Computed values

transition-state theory with Eckart tunneling on ωB97M-V//ωB97X-D3(BJ) run on Ta(CH3)3ClI + HI → Ta(CH3)3I2 + HCl (gas-phase protonolysis) (remark: this method missed its lab check on rates) finished: log10 of the fraction of collisions leading to reaction at 100 °C (high-pressure limit) = -13.9, log10 of the fraction of collisions leading to reaction at 200 °C (high-pressure limit) = -11.9, log10 of the fraction of collisions leading to reaction at 300 °C (high-pressure limit) = -10.6, log10 of the fraction of collisions leading to reaction at 400 °C (high-pressure limit) = -9.6
HSE run on zinc-blende GeSi, Ca_Si defect (remark: a charge may not be stable; unreliable, as a larger cell changes the relaxation energy greatly) finished: reorganization energy for hole capture by the q = -2 defect = 0.25 eV, ⟨ħω⟩ (h⁺ capture, initial q = -2) = 18 meV
r²SCAN run on silica (P3121), (01-11) face, α-quartz structure, 16.7 Å slab, relaxed in the 1×1 cell, cut between atomic planes 0.94 Å apart, with O outermost on both sides, for the Si atom 0.92 Å below the outermost atom (remark: the slab may have begun to change phase, so it may depend on the thickness; the clean faces are a reconstruction, which may need heat to form; may depend on the slab's thickness; the indices depend on the axes' setting, which may be turned 180° about c from the usual one) finished: outward relaxation relative to the bulk-terminated position = -0.52 Å, in-plane shift Δr_∥ from the bulk lattice site = 0.40 Å, Bader charge = 3.23 e, minimum Si-O distance = 1.612 Å
r2SCAN with semicore states run on amorphous ternary oxide containing indium and zinc in a mole ratio of 5 to 1, O atom (bonded to 3 In and 1 Zn at 2.02 to 2.32 Å), quenched structure 5, no defects (remark: such values missed their lab check; a learned potential made the glass) finished: C_Q(¹⁷O) = -1.74 MHz
r2SCAN ΔSCF on HSE06 geometries run on SiO2/Si(111) interface, O atom (bonded to 2 Si at 1.60 Å with an angle of 134°; 3.0 Å from the defect's centre; 5.2 Å into the amorphous SiO2 from the other interface) at interstitial H (charge -1; 6.0 Å into the amorphous SiO2 from the interface) in a stack (remark: atoms' shifts narrowly missed their lab check; one small model of the interface) finished: XPS binding-energy shift of O 1s from the same atom's defect-free value = -0.73 eV
HSE run on oxygen vacancy (V_O) close to the interface between amorphous Y2O3 and amorphous SiO2, at a depth of 0.2 Å in amorphous SiO2 from interface 1, with 2 Si and 1 Y nearest neighbors (remark: one site in one model; not converged with the cell's size; this method missed its lab check; includes rebonding) finished: mass-weighted structural difference between the equilibrium geometries in charge states +2 and 0 = 12.2 amu^½ Å
LAK on r2SCAN geometries run on amorphous oxide with a metal composition of In:Ga:Zn = 3:1:1, In atom (neighbours O at 2.07, 2.08, 2.10, 2.13 and 2.23 Å; nearest metal Zn at 3.05 Å; 2.74 Å from the defect) at interstitial H (charge +1; as a hydroxyl; nearest metals In at 2.6 Å, Ga at 2.7 Å, In at 2.7 Å, In at 2.9 Å and In at 3.0 Å) (remark: such values missed their lab check, which had only other elements; a learned potential made the glass) finished: quadrupole coupling constant C_Q of ¹¹⁵In = -228 MHz, quadrupole asymmetry parameter η = 0.65
rev-vdW-DF2 run on pristine Ru(0001) slab, band of the rock of CH3 bonded to three Ru (the lower in wavenumber of 2 such; one mode per cell) at the reacting site after the step GaMe3 → GaMe2* + Me*, supercell cross-section 1.0 nm² (remark: not checked against measurements; the product may have lower forms) finished: out-of-plane IR intensity per cell = 0.0 km/mol
HSE06 on r2SCAN geometries run on a-In2O3, In atom (bonded to 6 O; 3.08 Å from the defect) at an O vacancy with one H 2.8 Å away (charge -1; as H on metal; the missing O was bonded to 4 In; the metals nearest to the vacant site are In at 1.8 Å, In at 2.1 Å, In at 2.1 Å, In at 2.6 Å and In at 3.7 Å) (remark: such values missed their lab check, which had only other elements; a learned potential made the glass; it may ionize in a larger cell; metals trap two of the electrons, and in HSE06 such forms are almost never as stable as charge +1; the sign means little, as η is near 1) finished: quadrupole coupling constant C_Q of ¹¹⁵In = 180 MHz
r2SCAN on r2SCAN+rVV10 geometries run on pristine cobalt (0001) substrate, surface Co atom (bonded to H and 9 Co, and to Si of the adsorbate; 0.1 Å above the adsorbate-free surface's top heavy atom) beside the adsorbed product of the step SiH2Cl* → SiH2* + Cl* (earlier: SiH2Cl2 dissociates at its bond to Cl), adsorbed at an areal density of 1.19/nm² (remark: the product may have lower forms) finished: ground-state Bader charge of Co = -0.04 e, Bader charge of Co with the core hole (hole charge included) = -0.11 e, ground-state spin moment localized on Co = 1.54 μ_B, on-site spin magnetic moment μ_s of Co (XPS final state, with core hole) = 0.37 μ_B
HSE06+D3(BJ) run on V_O+N near the a-Al2O3/SnO(001) interface, within non-crystalline Al2O3, 1.1 Å from interface no. 1 (remark: one site in one model; not checked against measurements) finished: final-minus-initial energy of the passivation reaction, exchanging atoms with molecular N2, at E_F = E_v + E_g/2 of SnO = -1.45 eV, defect passivation reaction energy from NH3 evolving 3/2 H2, exothermic negative, E_F at midgap of SnO = -0.34 eV
r2SCAN+rVV10//rev-vdW-DF2 run on dissociation of adsorbed HCOOH into adsorbed HCO and adsorbed OH on Mo(321) bearing 1.8 acetylacetonate ligands per nm², 1.67 nm² cell, acac: acetylacetonate (remark: the same calculation in rev-vdW-DF2 missed its lab check on clean surfaces' barriers; the layer has a lower arrangement that the search missed; the clean surface's cell may differ in width) finished: transition-state energy relative to that on the clean surface, both referenced to the gas phase = 0.04 eV